Simulation summary

gaseous CoI⁺ (quartet, cation of: cobalt monoiodide) was studied in PBE0-D3(BJ)//ωB97X-D3(BJ) (remark: the doublet is spin-contaminated, so the true gap may differ much; an electronic state is unsure), where its doublet–quartet electronic energy gap (E_D − E_Q) equals 0.66 eV. gaseous IrCl3Br (name: bromotrichloroiridium) was studied in PBE0-D3(BJ)//ωB97X-D3(BJ) (remark: a ground state's spin is unsure), where its doublet–quartet electronic energy gap (E_D − E_Q) equals 0.18 eV. gaseous ReCl3⁺ (quartet, cation of: rhenium trichloride) was studied in ωB97M-V//ωB97X-D3(BJ) (remark: the doublet is spin-contaminated, so the true gap may differ much), where its doublet–quartet electronic energy gap (E_D − E_Q) equals 0.49 eV. gaseous Ti(SH) (name: (sulfanyl)titanium) was studied in r²SCAN-D4//ωB97X-D3(BJ) (remark: the doublet is spin-contaminated, so the true gap may differ much), where its doublet–quartet electronic energy gap (E_D − E_Q) equals 0.57 eV. Within r²SCAN-D4//ωB97X-D3(BJ), gaseous MoO(NMe2) (name: (dimethylamido)oxomolybdenum) (remark: the doublet is spin-contaminated, so the true gap may differ much) is found to have a doublet–quartet electronic energy gap (E_D − E_Q) of 0.49 eV. Within PBE0-D3(BJ)//ωB97X-D3(BJ), gaseous MoCpCl2 (name: dichloro(cyclopentadienyl)molybdenum) (remark: the doublet is spin-contaminated, so the true gap may differ much) is found to have a doublet–quartet electronic energy gap (E_D − E_Q) of 0.28 eV. gaseous NbFCl (name: chlorofluoroniobium) was studied in B2GP-PLYP-D3(BJ)//ωB97X-D3(BJ) (remark: the doublet is spin-contaminated, so the true gap may differ much), where its doublet–quartet electronic energy gap (E_D − E_Q) equals 0.57 eV. Within PBE0-D3(BJ)//ωB97X-D3(BJ), gaseous WFCl⁻ (quartet, anion of: chlorofluorotungsten) (remark: the doublet is spin-contaminated, so the true gap may differ much; a ground state's spin is unsure) is found to have a doublet–quartet electronic energy gap (E_D − E_Q) of 0.44 eV. gaseous VO(OiPr)⁻ (quartet, anion of: isopropoxooxovanadium) was studied in r²SCAN-D4//ωB97X-D3(BJ) (remark: the doublet is spin-contaminated, so the true gap may differ much), where its doublet–quartet electronic energy gap (E_D − E_Q) equals 0.39 eV. gaseous WF2(OH) (name: difluoro(hydroxo)tungsten) was studied in PBE0-D3(BJ)//ωB97X-D3(BJ) (remark: a ground state's spin is unsure), where its doublet–quartet electronic energy gap (E_D − E_Q) equals 0.20 eV. gaseous Nb(O)H⁻ (quartet, anion of: hydridooxoniobium) was studied in B2GP-PLYP-D3(BJ)//ωB97X-D3(BJ) (remark: the doublet is spin-contaminated, so the true gap may differ much; a ground state's spin is unsure), where its doublet–quartet electronic energy gap (E_D − E_Q) equals 0.05 eV. gaseous CoO(OH)⁺ (quartet, cation of: hydroxooxocobalt) was studied in PBE0-D3(BJ)//ωB97X-D3(BJ) (remark: the doublet is spin-contaminated, so the true gap may differ much; a ground state's spin is unsure), where its doublet–quartet electronic energy gap (E_D − E_Q) equals 0.45 eV. Within r²SCAN-D4//ωB97X-D3(BJ), gaseous IrF⁺ (quartet, cation of: iridium monofluoride) (remark: the doublet is spin-contaminated, so the true gap may differ much) is found to have a doublet–quartet electronic energy gap (E_D − E_Q) of 0.41 eV. gaseous WH4⁻ (quartet, anion of: tungsten tetrahydride) was studied in ωB97M-V//ωB97X-D3(BJ) (remark: the doublet is spin-contaminated, so the true gap may differ much), where its doublet–quartet electronic energy gap (E_D − E_Q) equals 0.30 eV. Within PBE0-D3(BJ)//ωB97X-D3(BJ), gaseous MoF2⁺ (quartet, cation of: molybdenum difluoride) is found to have a doublet–quartet electronic energy gap (E_D − E_Q) of 0.42 eV. gaseous WF(OH)⁻ (quartet, anion of: fluoro(hydroxo)tungsten) was studied in B2GP-PLYP-D3(BJ)//ωB97X-D3(BJ) (remark: the doublet is spin-contaminated, so the true gap may differ much), where its doublet–quartet electronic energy gap (E_D − E_Q) equals 0.30 eV. gaseous TiH2⁻ (quartet, anion of: titanium dihydride) was studied in r²SCAN-D4//ωB97X-D3(BJ) (remark: the doublet is spin-contaminated, so the true gap may differ much; a ground state's spin is unsure), where its doublet–quartet electronic energy gap (E_D − E_Q) equals 0.14 eV. gaseous VO (name: vanadium monoxide) was studied in ωB97M-V//ωB97X-D3(BJ) (remark: the doublet is spin-contaminated, so the true gap may differ much), where its doublet–quartet electronic energy gap (E_D − E_Q) equals 0.33 eV. Within PBE0-D3(BJ)//ωB97X-D3(BJ), gaseous FeF(CO)3 (name: tricarbonylfluoroiron) (remark: a ground state's spin is unsure) is found to have a doublet–quartet electronic energy gap (E_D − E_Q) of 0.14 eV. gaseous MoS2⁻ (quartet, anion of: molybdenum disulfide) was studied in r²SCAN-D4//ωB97X-D3(BJ) (remark: the doublet is spin-contaminated, so the true gap may differ much), where its doublet–quartet electronic energy gap (E_D − E_Q) equals 0.50 eV. gaseous WOS⁻ (quartet, anion of: oxosulfidotungsten) was studied in PBE0-D3(BJ)//ωB97X-D3(BJ) (remark: the doublet is spin-contaminated, so the true gap may differ much), where its doublet–quartet electronic energy gap (E_D − E_Q) equals 0.23 eV. Within PBE0-D3(BJ)//ωB97X-D3(BJ), gaseous ReCl4 (name: rhenium tetrachloride) is found to have a doublet–quartet electronic energy gap (E_D − E_Q) of 0.22 eV. Within B2GP-PLYP-D3(BJ)//ωB97X-D3(BJ), gaseous MoCpF⁺ (quartet, cation of: (cyclopentadienyl)fluoromolybdenum) (remark: the doublet is spin-contaminated, so the true gap may differ much) is found to have a doublet–quartet electronic energy gap (E_D − E_Q) of 0.35 eV. Within PBE0-D3(BJ)//ωB97X-D3(BJ), gaseous WO(OH) (name: hydroxooxotungsten) (remark: the doublet is spin-contaminated, so the true gap may differ much) is found to have a doublet–quartet electronic energy gap (E_D − E_Q) of 0.46 eV. Within B2GP-PLYP-D3(BJ)//ωB97X-D3(BJ), gaseous MoBr2(CO)⁻ (quartet, anion of: dibromo(carbonyl)molybdenum) (remark: the doublet is spin-contaminated, so the true gap may differ much) is found to have a doublet–quartet electronic energy gap (E_D − E_Q) of 0.00 eV. gaseous MoO(NH2) (name: amidooxomolybdenum) was studied in B2GP-PLYP-D3(BJ)//ωB97X-D3(BJ) (remark: the doublet is spin-contaminated, so the true gap may differ much), where its doublet–quartet electronic energy gap (E_D − E_Q) equals 0.55 eV. gaseous Rh(NH2)⁺ (quartet, cation of: amidorhodium) was studied in ωB97M-V//ωB97X-D3(BJ) (remark: the doublet is spin-contaminated, so the true gap may differ much), where its doublet–quartet electronic energy gap (E_D − E_Q) equals 0.24 eV. Within B2GP-PLYP-D3(BJ)//ωB97X-D3(BJ), gaseous FeBr2(CO)2⁻ (quartet, anion of: dibromodicarbonyliron) (remark: spin-contaminated) is found to have a doublet–quartet electronic energy gap (E_D − E_Q) of 0.33 eV. gaseous Fe(C4H6)(CO)⁻ (quartet, anion of: (butadiene)(carbonyl)iron) was studied in B2GP-PLYP-D3(BJ)//ωB97X-D3(BJ) (remark: the doublet is spin-contaminated, so the true gap may differ much; spin-contaminated), where its doublet–quartet electronic energy gap (E_D − E_Q) equals 0.21 eV. gaseous Ir(C5Me5)⁻ (quartet, anion of: (pentamethylcyclopentadienyl)iridium) was studied in B2GP-PLYP-D3(BJ)//ωB97X-D3(BJ), where its doublet–quartet electronic energy gap (E_D − E_Q) equals 0.65 eV. Within r²SCAN-D4//ωB97X-D3(BJ), gaseous RuMeF3⁻ (quartet, anion of: trifluoro(methyl)ruthenium) is found to have a doublet–quartet electronic energy gap (E_D − E_Q) of 0.75 eV. Within B2GP-PLYP-D3(BJ)//ωB97X-D3(BJ), gaseous Co(acac)⁺ (quartet, cation of: (acetylacetonato)cobalt) is found to have a doublet–quartet electronic energy gap (E_D − E_Q) of 0.70 eV.